Computed values

WBr5 on Si-terminated tetragonal WSi2(112) with 5.6 preadsorbed Br atoms per nm², slab cell with a surface area of 1.24 nm² / RPBE//rev-vdW-DF2 (remark: the same calculation in rev-vdW-DF2 missed its lab check on clean surfaces; the surface itself rearranges; the layer rearranges into a higher form than its reference, and a lower one may exist; the layer has a lower arrangement that the search missed) / adsorption energy E_ads (negative = bound): 1.25 eV
aqueous [Mn(C3H2O4)(H2O)4]⁺, octahedral, quintet, ligand bound by 2 carboxyl O; ligand, in any protonation state: malonate / ωB97M-V/SMD//B3LYP-D4 with no outer waters / HOMO energy: -10.455 eV / lowest unoccupied molecular orbital (LUMO) energy (state may be diffuse): -1.642 eV / Gibbs energy of solvation in a continuum solvent: -491.8 kJ/mol / magnitude of the dipole moment with the center of mass as origin: 24.92 D
the reaction MoH2Cp2* → MoH2(Cp)* + (Cp)* on Mo(110) precovered with 4.6 H per nm², 1.75 nm² cell / harmonic transition-state theory on RPBE//rev-vdW-DF2 (remark: an adsorbate's ring lies on the surface, and has nearly left its metal; may be too fast, as any rise to the separated fragments isn't counted) / log10 k_fwd (s⁻¹) at 200 °C: 11.5 / log10 k_fwd (s⁻¹) at 300 °C: 11.7 / log10 k_fwd (s⁻¹) at 400 °C: 11.9
OH-terminated amorphous InGaZnO₄ (6.9 OH nm⁻²), band of the Ga-O stretch of OH bonded to Ga (one mode per cell) at the reacting site before the step O-H* + O-SiMe2(NMe2)* → (O)2SiMe2* + HNMe2 (earlier: SiMe2(NMe2)2 binds at O-H and loses NMe2 as HNMe2), 1.2 nm² cell / rev-vdW-DF2 (remark: one small patch, and a learned potential made the glass) / average bond length for the stretching mode: 1.844 Å